{"compound": "trigonal ScHf3Al8", "space_group": "P3m1", "system": "Si replacing Al (SiAl) (site 3 of 4), substituted fraction x = 1/24", "method": "DFT (PBEsol)", "substitution energy [eV]": -0.10}
{"compound": "monoclinic Ti2V2SiC2", "space_group": "C2/m", "method": "DFT-LDA", "density of states within about 0.4 eV of the Fermi level [states/eV per atom]": 0.654}
{"compound": "La3Fe2N3P2", "space_group": "I4/mmm", "system": "(100) surface, 3.8 Å film", "method": "DFT (r2SCAN)", "density of states within about 0.2 eV of the Fermi level [states/eV per atom]": 0.253, "spin polarisation near the Fermi level [%]": -47.03, "largest spin moment on one atom [μB]": 2.550}
{"compound": "Na3LiMn2Br4Cl4", "space_group": "Pm", "method": "PBEsol+DMFT", "calculated band gap [eV]": 4.79}
{"compound": "monoclinic NbSn2S6", "space_group": "C2/m", "system": "In replacing Sn (InSn), substituted fraction x = 1/12", "method": "r2SCAN+D3(BJ)", "lattice constant a [Å]": 13.31, "lattice constant b [Å]": 3.566, "lattice constant c [Å]": 8.699, "mean distance from the doped site to its 6 nearest neighbours [Å]": 2.632, "change in volume per atom [%]": 0.332}
{"compound": "monoclinic La3Y5Bi4As2Te2", "space_group": "Cm", "method": "EV93", "density of states within about 0.4 eV of the Fermi level [states/eV per atom]": 0.341}
{"compound": "tetragonal CaRhSb2", "space_group": "P4/nmm", "method": "DFT (r2SCAN)", "lattice constant a [Å]": 4.362, "lattice constant c [Å]": 10.18, "density [g/cm³]": 6.629, "mean distance to the nearest neighbour [Å]": 2.902, "shortest distance between two atoms [Å]": 2.618}
{"compound": "monoclinic Ga2Te2S3", "space_group": "C2/m", "method": "BEEF-vdW", "remark": "doubtful", "hole mass (harmonic mean over directions) [m_e]": 0.244}